First-principles data

Nb<sub>2</sub>VAu (P4/mmm), (110)-oriented surface, film 9.1 angstroms in thickness by HISS (remark: doubtful: it includes the strain energy of another functional's geometry) => surface energy 2.09 J/m2